DFT results

Formula & Space group & Theory & Electrons per atom (filled shells, Lu 5d) & Band centre from the Fermi level (filled shells, Lu 5d) [eV] & Electrons per atom (filled shells, Lu 4f) & Band centre from the Fermi level (filled shells, Lu 4f) [eV] & Electrons per atom (filled shells, Pt 5d) & Band centre from the Fermi level (filled shells, Pt 5d) [eV] \\
\hline
Lu$_{3}$PtAl$_{3}$Si$_{2}$ & P$\bar{6}$2m & r²SCAN & 2.4 & -3.26 & 14 & -5.14 & 8.9 & -4.77 \\